Computed values

Ta₇Ga (P4/mmm) | DFT-r2SCAN | density: 15.80 g/cm³ | cohesive energy: 7.42 eV/atom | states at Fermi level: 0.823 per eV per atom